Within rSCAN, Pb substituting for In (site 1 of 2) in In2Ga2Se3Te (space group P3m1) (1 in 8) (remark: doubtful: the moment doesn't fit the electron count, so bands are partly filled on this k-mesh) is found to have a net spin moment of the cell of 0.773 μB and a largest spin moment on one atom of 0.114 μB.
In substituting for Zn in Zn4SeS3 (space group P-43m) (1 in 16) was studied in PBEsol, where its net spin moment of the cell equals 0.926 μB and its largest spin moment on one atom equals 0.147 μB.